Task: estimate the r2SCAN on HSE06 geometries result for a N(P)-H(i) pair in zincblende InP [No. 216] (charge 0, spin 1/2, about C3v symmetry, nucleus: P with 4 In at 2.55 to 2.56 Å, 6.34 Å from the atom with the most spin, mean of 3 alike) (remark: the isotropic part lacks core polarization).
Answer: A_iso(³¹P) 55.5 MHz and ³¹P dipolar HFC A_dip (A∥ = A_iso + 2A_dip) 5.31 MHz